First-principles data

[r2SCAN+SOC] AgHfZr(110) in I4mm, No. 107, 6.8-Å-thick slab: near-Fermi-level density of states (DOS, window half-width ≈ 0.2 eV) = 1.419 states/eV per atom
[HSE] TiV2C2 in Immm, (010) surface, 4.0 Å film: E_vac − E_F = 3.91 eV
[GGA-PBEsol] GeHfO4(110) in I4_1/amd, No. 141, 11.8-Å-thick slab: EA = 4.36 eV
[GGA-PBEsol] MnO4Ti in Cccm, No. 66, neutral O-site vacancy (V_O) (next to 1 Mn and 2 Ti), supercell size: 36 atoms: net spin magnetic moment per cell = 18 μB, maximum local spin moment = 2.990 μB